Computed values

With PBEsol on HSE06 geometries, we obtain for a vanadium atom occupying a titanium lattice site in antiferrodistortive strontium titanate (charge -1, spin 1, about C1 symmetry, nucleus: O with 1 Ti at 1.88 Å, 1 V at 1.99 Å and 3 Sr at 2.66 to 2.76 Å, 1.99 Å from the atom with the most spin, mean of 2 alike) (remark: some of the distortion may be the host's own) a ¹⁷O A_iso of 2.93 MHz, a ¹⁷O anisotropic HFCC A_aniso (A∥ = A_iso + 2A_aniso) of -0.74 MHz, a ¹⁷O quadrupole coupling constant of -0.98 MHz and an integrated spin magnetization in the atom's Voronoi volume of 0.003 electrons. Calculations on a gallium atom occupying an aluminum lattice site neighboring an yttrium atom occupying an aluminum lattice site in α-alumina (charge -1, spin 1/2, about C1 symmetry, nucleus: O with 3 Al at 1.82 to 2.01 Å, 2.27 Å from the atom with the most spin) with DD-PBE0 on HSE06 geometries (remark: this charge is never the stable one) yield a ¹⁷O A_iso of -80.2 MHz, a ¹⁷O anisotropic HFCC A_aniso (A∥ = A_iso + 2A_aniso) of -8.73 MHz, a ¹⁷O quadrupole coupling constant of 2.24 MHz and an integrated spin magnetization in the atom's Voronoi volume of 0.063 electrons. With r2SCAN on HSE06 geometries, we obtain for a calcium atom occupying a gallium lattice site neighboring an indium atom occupying a gallium lattice site in β-gallium oxide (charge 0, spin 1/2, on the Ga site with 6 O at a mean 2.00 Å and the Ga site with 6 O at a mean 2.00 Å, about C1 symmetry, nucleus: O with 2 Ga at 1.90 to 2.06 Å and 1 Ca at 2.32 Å, with the most spin) (remark: in a test radical the isotropic part was over 25% off the all-electron value) a ¹⁷O A_iso of -91.0 MHz and a ¹⁷O anisotropic HFCC A_aniso (A∥ = A_iso + 2A_aniso) of -107 MHz. Calculations on a tungsten atom occupying a zirconium lattice site in monoclinic zirconia [No. 14] (charge +1, spin 1/2, about C1 symmetry, nucleus: O with 1 W at 1.95 Å and 2 Zr at 2.13 to 2.24 Å, 1.95 Å from the atom with the most spin) with PBEsol on HSE06 geometries yield a ¹⁷O A_iso of 1.44 MHz, a ¹⁷O anisotropic HFCC A_aniso (A∥ = A_iso + 2A_aniso) of -4.77 MHz, a ¹⁷O quadrupole coupling constant of -2.31 MHz and an integrated spin magnetization in the atom's Voronoi volume of 0.035 electrons.